Simulation summary

Calculations on monoclinic Sr2WO5 [C2/c] with r2SCAN meta-GGA yield an enthalpy of formation of -2.91 eV per atom.